Simulation summary

formula; symmetry; case; method; remark; result
(101) face of alpha-cristobalite SiO2 carrying 4.9 hydroxyls per square nanometre as single silanols; -; "surface O atom (bonded to H and Si, and to Hf of the adsorbate; donating an H bond to N; level with the adsorbate-free surface's top heavy atom) beside the adsorbed product of the step O-Hf(C5H5)(NMe2)2* + O3 → O-Hf(NMe2)2(C5H5O3)* (earlier: HfCp(NMe2)3 binds at O-H and loses NMe2 as HNMe2), coverage = 0.61/nm2"; r²SCAN on r²SCAN+rVV10 geometries; the product may have lower forms; "Bader charge of O (ground state) -1.50 e; Bader charge of O (with the core hole, counting its charge) -0.91 e"
hydroxylated α-Al2O3(0001), with 15.3 bridging OH per nm²; -; "surface O atom (bonded to H and 2 Al, and to Zr of the adsorbate; donating 2 H bonds to O; 0.1 Å above the adsorbate-free surface's top heavy atom) beside intact adsorbed Zr(NEtMe)4, coverage 0.73 per nm²"; r²SCAN on r²SCAN+rVV10 geometries; -; "Bader charge of O (ground state) -1.51 e; Bader charge of O (with the core hole, counting its charge) -1.11 e"
IGZO; P2/m, #10; N_O–W_In complex, Ga and Zn ordered in rows, charge +2, on the In site with 6 O at 2.17 to 2.23 Å and the O site with 1 Ga at 1.94 Å and 3 In at 2.21 to 2.23 Å, atom: O with 1 W at 1.96 Å, 1 Zn at 2.09 Å and 2 In at 2.27 to 2.31 Å, 2.0 Å from the defect; r2SCAN; -; "Bader charge of O (ground state) -1.23 e; change in the Bader charge of O (from the perfect crystal) 0.05 e"
monoclinic zirconia; -; F_O–V_O complex, +1 charge state, on two oxygen sites, the first with 4 zirconium neighbors at 2.15–2.27 Å, the second with 3 at 2.05–2.16 Å; r2SCAN; -; "Bader charge of O (one atom 3.6 Å from the defect's centre) -1.34 e; Bader charge of Zr (one atom 3.6 Å from the defect's centre) 2.67 e; Bader charge of O (mean over 2 atoms 3.9 Å from the defect's centre) -1.34 e; Bader charge of O (one atom 4.6 Å from the defect's centre) -1.35 e"